- K2S (P6_3/mmc, hexagonal): r2SCAN+rVV10 n(K 3p) per atom summed over filled states 6.0, centre of gravity of the occupied K 3p states with respect to the top of the valence band -13.83 eV, n(S 3p) per atom summed over filled states 5.4, centre of gravity of the occupied S 3p states with respect to the top of the valence band -0.81 eV
- C19H11NO2RuS (P-1, triclinic): r2SCAN+rVV10 n(C 2p) per atom summed over filled states 2.7, centre of gravity of the occupied C 2p states with respect to the top of the valence band -5.15 eV, n(O 2p) per atom summed over filled states 4.4, centre of gravity of the occupied O 2p states with respect to the top of the valence band -6.59 eV, n(S 3p) per atom summed over filled states 4.2, centre of gravity of the occupied S 3p states with respect to the top of the valence band -2.90 eV